Computed values

DD-PBE0 on HSE06 geometries run on monoclinic HfO2 in P2_1/c, defect pair of a barium atom occupying a hafnium lattice site and a copper interstitial defect (Ba_Hf–Cu_i), charge +1, spin 1, about C1 symmetry, nucleus: O with 1 Cu at 1.90 Å, 2 Hf at 2.02 to 2.14 Å and 1 Ba at 2.44 Å, 1.9 Å from the atom with the most spin finished: isotropic hyperfine parameter a for ¹⁷O = -19.6 MHz, ¹⁷O dipolar hyperfine coupling T (A∥ = a_iso + 2T) = -7.77 MHz, oxygen-17 quadrupole coupling constant (QCC) = -4.44 MHz, local spin population from Voronoi analysis = 0.088 electrons
hybrid DFT (HSE06) run on m-ZrO2, rhodium atom occupying a zirconium lattice site (Rh_Zr), charge -2, spin 1/2, about C1 symmetry, nucleus: O with 3 Zr at 2.08 to 2.16 Å, 2.56 Å from the atom with the most spin (remark: this charge is never the stable one) finished: isotropic hyperfine parameter a for ¹⁷O = -35.9 MHz, ¹⁷O dipolar hyperfine coupling T (A∥ = a_iso + 2T) = -4.45 MHz, oxygen-17 quadrupole coupling constant (QCC) = -0.69 MHz, asymmetry parameter η = 0.48, local spin population from Voronoi analysis = 0.036 electrons, s contribution to the site's PAW-sphere spin magnetisation = 0.004 electrons
PBEsol on HSE06 geometries run on alpha-Al2O3 in R-3c, defect pair of a nitrogen atom occupying an oxygen lattice site and an yttrium atom occupying an aluminum lattice site (N_O–Y_Al), charge 0, spin 1/2, about C1 symmetry, nucleus: O with 4 Al at 1.86 to 1.98 Å, 2.63 Å from the atom with the most spin finished: isotropic hyperfine parameter a for ¹⁷O = -10.1 MHz, ¹⁷O dipolar hyperfine coupling T (A∥ = a_iso + 2T) = -6.73 MHz, oxygen-17 quadrupole coupling constant (QCC) = 2.12 MHz, local spin population from Voronoi analysis = 0.040 electrons